At the LAK on r2SCAN geometries level, GaAlAs2 (P-4m2) containing 1.4×10²¹ Cd atoms/cm³ in place of 12.5% of the Al atoms (ordered alloy phase, periodic dopants in the neutral charge state, undoped r2SCAN lattice vectors, spin-orbit effects omitted) (remark: the same calculation in HSE06 missed its lab check) shows a m*_opt along c (rigid-band model of the undoped host at the same hole density) of 0.527 m_e and an optical (conductivity) effective mass of holes normal to the c axis (undoped host, RBA, same carrier density) of 0.525 m_e.
According to HSE06 on r2SCAN geometries, an O atom (bonded to 1 In and 2 Ga; 3.03 Å from the defect) at an O vacancy holding one H (charge -1; as H on metal; the missing O was bonded to 1 In and 2 Ga; nearest metals Ga at 1.8 Å, In at 2.1 Å, Ga at 2.1 Å, Ga at 3.4 Å and Ga at 3.6 Å) in indium gallium oxide (amorphous, 1 In per 5 Ga) (remark: such values missed their lab check; a learned potential made the glass; metals trap two of the electrons, and in HSE06 such forms are almost never as stable as charge +1) has a ¹⁷O quadrupole coupling C_Q (eQV_zz/h) of 4.53 MHz.
According to rev-vdW-DF2, P/NiAl(100) adlayer system with atomic P on the Al termination (supercell area of 1.0 nm²) has a work function for an areal density of 14.1 adsorbates per nm² of 5.14 eV and an average QTAIM (Bader) charge per adsorbate at 14.1 nm⁻² of -0.57 e.
According to B3LYP-D4/C-PCM with no outer waters, the aqueous [Zr(C2H3O2)(OH)(H2O)5]²⁺ ion (dodecahedral, singlet, ligand bound by 2 carboxyl O; ligand, in any protonation state: acetate) has a Zr–O(carboxy) bond length, shortest of 2.225 Å, a Zr–O(ligand carboxyl) bond length (max.) of 2.332 Å, a r(Zr-OH) of 1.969 Å, a min. Zr–water bond length of 2.250 Å and a longest Zr–water bond distance of 2.293 Å.
According to r²SCAN, a Re atom occupying an In lattice site (Re_In) in bixbyite In2O3 (charge state +4, at the In site coordinated by 6 O at 2.13–2.23 Å) (remark: such values missed their lab check, which had only other elements) has a ΔEB(In 3d) relative to the perfect crystal (initial state, mean of 2 atoms 3.5 Å from the defect centre, 3rd highest value among 3 kinds of site there) of 1.48 eV, an In 3d binding-energy shift from the defect-free crystal in the initial-state approximation (average of 2 atoms 3.5 Å from the defect center, 2nd highest shift of 3 distinct groups at that distance) of 1.54 eV, an In 3d EB(defective) − EB(pristine), initial state only, 2-atom average for the highest-valued of 3 kinds of site at 3.5 Å from the defect centre of 1.62 eV and an initial-state shift in In 3d core-electron binding energy (ΔCEBE) from its perfect-crystal value, for a single atom 3.9 Å from the defect center of 1.35 eV.
At the r²SCAN level, a Zn atom (bonded to 5 O; 3.61 Å from the defect) at an O vacancy holding one H (charge +1; as H on metal; the missing O was bonded to 1 Ga and 2 Zn; nearest metals Ga at 1.7 Å, Zn at 1.9 Å, Zn at 3.3 Å, Zn at 3.3 Å and Ga at 3.3 Å) in gallium zinc oxide (amorphous, 1 Ga per 2 Zn) (remark: not checked against measurements; a learned potential made the glass; without the cell's charged background, about 0.2 eV higher per unit of positive charge; with the core hole its sign may differ) shows an initial-state Zn 1s core-level binding energy shift relative to the Zn average in the defect-free film of -0.13 eV and an initial-state chemical shift of the Zn 1s XPS binding energy from the same atom's defect-free value of 0.00 eV.
According to GGA-PBEsol, the band of the bend of OH bonded to Si (mixed with the Si-O stretch of OH bonded to Si; motion of the slab's own bonds; the 3rd highest in wavenumber of 3 such; 3 modes per cell) on amorphous SiO2 surface model (OH coverage = 4.1 nm⁻²) (1.5 nm² surface cell) (remark: not checked against measurements; one small patch, and a learned potential made the glass; less sure, as it couples to atoms that were held; rough, from few k-points) has an infrared intensity per cell, sum of the two in-plane polarizations of 750 km/mol.
According to RPBE on rescaled r2SCAN geometries, interstitial F in Zr (space group P63/mmc) (under 1 bar each of HF and H2, if no compound forms) (remark: not checked against measurements; beyond the dilute limit, so only a formal value) has a common logarithm of the equilibrium F-to-host atom ratio in solid solution at 100 °C of 4.4, a common logarithm of the equilibrium F-to-host atom ratio in solid solution at 400 °C of 0.5 and a common logarithm of the equilibrium F-to-host atom ratio in solid solution at 800 °C of -1.3.
According to LDA on r2SCAN+rVV10 geometries, (001)-oriented polar orthorhombic HfO2 (space group Pca2_1) between short-circuited titanium-terminated TiC(111) electrodes (8 cation layers, rock-salt TiC strained to match the film, abrupt interfaces, single domain, polarization referenced to cubic fluorite) (remark: not checked against measurements; the film became distorted at an interface) has an electric field in the film perpendicular to the interfaces (positive in the polarisation direction) of -2.5 MV/cm.
At the r²SCAN level, a Ga atom (with a share of the trapped electrons; neighbours O at 1.84, 1.85 and 1.86 Å; nearest metal Ga at 2.43 Å; 1.61 Å from the defect) at an O vacancy (charge 0; the missing O was bonded to 2 Ga and 1 Zn; nearest metals Ga at 1.5 Å, Ga at 1.6 Å, Zn at 2.4 Å, Ga at 3.3 Å and Zn at 3.5 Å) in a-InGaZnO (In:Ga:Zn = 1:3:6) (remark: such values missed their lab check; a learned potential made the glass) shows a nuclear quadrupole coupling constant C_Q of ⁷¹Ga of -15.4 MHz and a quadrupolar asymmetry of 0.40.
According to HSE, Nb on C's site in Si2CN4 (space group Aea2) (remark: less sure for a partly filled d or f shell; the carriers may be the host's own; a charge may not be stable; the host's gap may be too narrow; this method missed its lab check) has a (-/3-) charge transition level above the VBM of 4.47 eV and a (-/3-) charge transition level below the CBM of 1.31 eV.
According to ωB97M-V/C-PCM//B3LYP-D4, the aqueous-phase attack of the HF2⁻ ion that cleaves the Si–N bond of SiF3-NHSiH3 (a cluster representing silicon nitride) (1 explicit waters beyond the reactants, c(etchant) = 1 mol/L, associative) (remark: this method missed its lab check; the vibrations don't confirm a saddle; with so few waters the separated reactants lie too high, so the etchant seems too reactive) has a G(TS1) − G(separated reactants) for Si–F formation at 25 °C of 26.8 kJ mol⁻¹.
According to HSE06 (partly with r2SCAN force constants) + T-matrix and Boltzmann transport, a B atom occupying an O lattice site (B_O) in wurtzite ZnO (space group P63mc) (1×10²⁰ cm⁻³ defects in the +3 charge state, B displaced on relaxation into an interstitial–vacancy-like pair, without phonon–carrier scattering) (remark: the same calculation in r2SCAN missed its lab check on dopants that give free carriers; the defect's scattering is probably a little low; from a small supercell, whose images affect the defect strongly; the longest shear waves are probably too slow; the force constants are rough) has a mode-averaged phonon-defect scattering rate at 0.5 THz with only the interatomic force constants (IFCs) perturbed of 0.36 ns⁻¹ and a mode-averaged phonon-defect scattering rate at 1 THz with only the interatomic force constants (IFCs) perturbed of 6.2 ns⁻¹.
According to transition-state theory with Eckart tunneling on ωB97M-V//ωB97X-D3(BJ), the gas-phase conversion of SiCl3I to SiCl2I2 via protonolysis by HI with release of HCl (remark: this method missed its lab check on rates) has a decadic logarithm of the reaction rate constant in cm³ per molecule per second at 100 °C in the high-pressure limit of -38.9, a decadic logarithm of the reaction rate constant in cm³ per molecule per second at 200 °C in the high-pressure limit of -33.4, a decadic logarithm of the reaction rate constant in cm³ per molecule per second at 300 °C in the high-pressure limit of -29.9 and a decadic logarithm of the reaction rate constant in cm³ per molecule per second at 400 °C in the high-pressure limit of -27.3.
According to HSE06 on r2SCAN geometries, a Ga atom (bonded to 5 O; 3.46 Å from the defect) at an O vacancy holding one H (charge -1; as H on metal; the missing O was bonded to 2 In and 2 Ga; nearest metals In at 1.9 Å, Ga at 1.9 Å, Ga at 2.1 Å, In at 2.6 Å and Ga at 3.5 Å) in indium gallium oxide (amorphous, 2 In per 1 Ga) (remark: such values missed their lab check; a learned potential made the glass; metals trap two of the electrons, and in HSE06 such forms are almost never as stable as charge +1) has a nuclear quadrupole coupling constant C_Q of ⁷¹Ga of -20.9 MHz.
According to r2SCAN-D4//ωB97X-D3(BJ), the reactant complex of the gas-phase abstraction Rh(EtCp)(CO)2 + F → Rh(cyclo[C(CH2CH2)CHCHCHCH])(CO)2 + HF (multiplicity = 2) (remark: not checked against measurements) has a H_rel (298 K, separated reactants as zero) of -201.6 kJ mol⁻¹.
According to r2SCAN+rVV10, the band of the skeletal bend at N bonded to two C and two Ru (mixed with the skeletal bend at Ru bonded to N and 9 Ru; torsion of CH3 bonded to N; the lower in wavenumber of 2 such; one mode per cell) at the reacting site after the step Ta(NMe2)5 → Ta(NMe2)4* + NMe2* on pristine Ru(0001) (1.0 nm² surface cell) (remark: not checked against measurements; the product may have lower forms) has a per-cell infrared absorption intensity for light polarized normal to the surface of 1.0 km/mol.
According to CCSD(T)//ωB97X-D3(BJ), the gas-phase dissociative electron attachment e⁻ + Co(SiH3)(CO)3 → Co(CO)3 + SiH3⁻ (remark: not checked against measurements; some of this molecule's thresholds have a large triples correction; spin-contaminated) has an Eth (thermochemical, 0 K) of 1.32 eV.
According to ωB97M-V//r2SCAN+rVV10, the ligand transfer F* + Sn(acac)2 → acac* + SnF(acac), which hands acac to the added Zr atom (originally bonded to 6 F) on β-ZrF4(100) with one ZrF4 adunit (1.54 nm² supercell) (remark: not checked against measurements) has an energy change of reaction at infinite separation of reactants and products, using the lowest-energy form of the surface found of -1.08 eV.
According to binary-encounter-Bethe (BEB) theory on G0W0 levels//ωB97X-D3(BJ), gaseous GaMe(NMe2) (name: (dimethylamido)(methyl)gallium) (remark: not checked against measurements) has a Maxwellian EII rate coefficient at kT_e = 2 eV of 8e-16 m³/s, a Maxwellian EII rate coefficient at kT_e = 3 eV of 4.7e-15 m³/s, a Maxwellian EII rate coefficient at kT_e = 5 eV of 2.5e-14 m³/s and a Maxwellian EII rate coefficient at kT_e = 10 eV of 1.2e-13 m³/s.
At the ωB97M-V/SMD//B3LYP-D4 level, the aqueous-phase Ge–Ge cleavage reaction of Ge(GeH3)(OH)2-GeH3 (a cluster model for Ge) with HF (1 M etchant, +2 explicit H2O, direct reaction, no adduct formed) (remark: this method missed its lab check; ωB97M-V's barriers for Ge and SiGe are far above those from measured etch rates) shows a Δ‡G at 25 °C (greatest increase from the reactants or any preceding local minimum) of 137.7 kJ mol⁻¹, a common logarithm of the transition-state theory (TST) rate per bond per second in 1 molar etchant at 25 °C of -11.3 and a decimal logarithm of the second-order Eyring rate coefficient per bond in dm³ mol⁻¹ s⁻¹ at 25 °C and infinite dilution of -11.3.
According to rev-vdW-DF2, the reaction Co(tmeda)Cl2* → CoCl2* + tmeda* on Si-terminated CoSi2(111) precovered with 2.7 N(CH3)2 per nm² (1.49 nm² cell, tmeda: tetramethylethylenediamine) (remark: this method missed its lab check on clean surfaces' barriers; the clean surface was searched harder than the layer; DFT didn't follow the whole path; it binds differently on the clean surface; further bonds break past the saddle) has a transition-state destabilization relative to the clean surface, both energies referenced to the gas (positive = less stable) of 0.70 eV.
According to CCSD(T)//ωB97X-D3(BJ), gaseous WF5(SH) (name: pentafluoro(sulfanyl)tungsten) (remark: not checked against measurements) has a vertical IE of 11.06 eV, an IP_ad of 10.05 eV, a vertical electron affinity of 2.85 eV, an AEA of 3.34 eV and an E(neutral) − E(anion) at the anion's equilibrium geometry of 3.75 eV.
According to HSE06 on r2SCAN geometries, an O atom (bonded to 2 In and 1 Ga; to 1 In and 2 Ga without the defect; 3.30 Å from the defect) at an O vacancy with two H 3.5 and 4.1 Å away (charge 0; as two H on metals; the missing O was bonded to 1 In and 2 Ga; the metals nearest to the vacant site are Ga at 2.0 Å, In at 2.0 Å, Ga at 2.3 Å, In at 3.0 Å and In at 3.5 Å) in indium gallium oxide (amorphous, 1 In per 2 Ga) (remark: such values missed their lab check; a learned potential made the glass) has a ¹⁷O quadrupole coupling C_Q (eQV_zz/h) of 5.50 MHz.
At the transition-state theory with Eckart tunneling on PW6B95-D3(BJ)//ωB97X-D3(BJ) level, the bimolecular gas-phase addition step GeH4 + OsO4 → OsO2(GeH3O)(OH) (remark: not checked against measurements; may be far slower at low pressure) shows a decadic logarithm of the reaction rate constant in cm³ per molecule per second at 100 °C in the high-pressure limit of -20.7, a decadic logarithm of the reaction rate constant in cm³ per molecule per second at 200 °C in the high-pressure limit of -18.9, a decadic logarithm of the reaction rate constant in cm³ per molecule per second at 300 °C in the high-pressure limit of -17.7 and a decadic logarithm of the reaction rate constant in cm³ per molecule per second at 400 °C in the high-pressure limit of -16.9.
According to HSE06 (relaxed in HSE06), V_O defect in amorphous In-Ga-Zn oxide, In/Ga/Zn = 3/2/1 (realization no. 6 of the 174-atom cell) (remark: a learned potential made the glass; not checked against measurements; the RPA puts such levels lower in energy) has a CTL (+2/0) depth from the CBM, most stable site at each charge of -0.41 eV.
At the TASK level, a Ga vacancy near the interface of Al2SiO5 on GaN(0001) (1.5 Å into the GaN from interface 2, the N face, (000-1), of GaN against Al2SiO5, at a site bonded to 4 N) (remark: one site in one model; the defect moves or rebonds away from this site; the same calculation in HSE06 missed its lab check) shows a Fermi level position above the GaN VBM where the stable charge state changes between +2 and +1 of 1.27 eV and a Fermi level position above the GaN VBM where the stable charge state changes between +1 and -1 of 1.31 eV.
At the GGA-PBEsol level, AlN in the flat-layer P6_3/mmc-type hexagonal structure (planarity imposed), with Zn on 16.7% and Hf on 16.7% of cation sites (epitaxially strained to the (0001) plane of the wurtzite phase at +2% biaxial strain, single Al32Zn8Hf8N48 SQS) (remark: not checked against measurements) shows a film energy relative to the wurtzite-type film of 169.7 meV per formula unit.
At the r2SCAN molecular dynamics level, the N primary knock-on atom (PKA) in GaN (space group P63mc) (wurtzite phase, 15.7 eV PKA bonded to 4 Ga, 192 atoms, T = 0 K, launched ~3° off [11-20] and 38° off the vector to a bonded neighbor, aimed to miss the N atom 3.2 Å ahead by 0.2 Å, one MD run) shows a recoil atom displacement after 26.91 fs of 2.32 Å, a recoil atom displacement after 38.41 fs of 2.52 Å, a recoil atom displacement after 59.07 fs of 2.18 Å, a recoil atom displacement after 88.78 fs of 2.52 Å, a recoil atom displacement after 130.89 fs of 2.53 Å and a recoil atom displacement after 195.81 fs of 2.33 Å.
At the PBEsol on HSE06 geometries level, a Ni atom occupying an Al lattice site (Ni_Al) in wurtzite AlN (space group P63mc) (net charge -1, S = 1 spin state, roughly Cs-symmetric) shows a total net spin on aluminum atoms of 0.06 electrons, a total net spin on nitrogen atoms of 0.49 electrons and a total net spin on nickel atoms of 1.44 electrons.
At the LDA level, BaZrO3 (perovskite, 8 f.u.) with 1 In-for-Zr and 1 Ta-for-Zr substitutions (lowest-energy configuration found, zero stress, SG P-1, pseudocubic a ≤ b ≤ c, single-domain, 0 K, strain held fixed) (remark: the same calculation in r2SCAN+rVV10 missed its lab check; its symmetry isn't settled) shows an avg. static dielectric constant κ of 48.5, an a-axis static dielectric constant of 51.7, a b-axis static k value of 44.9 and a static k value in the c direction of 48.9.
At the r2SCAN+rVV10 level, the band of the symmetric N-C stretch of CH3 bonded to N (3 modes per cell) at the reacting site after the step Ge-H* + Hf(NMe2)4 → Ge-Hf(NMe2)3* + HNMe2 on Ge(111) with a full monolayer of H in on-top sites (1.2 nm² surface cell) (remark: the product may have lower forms) shows a lower end of the band's harmonic frequency range of 956 cm-1 and a highest harmonic frequency in the band of 968 cm-1.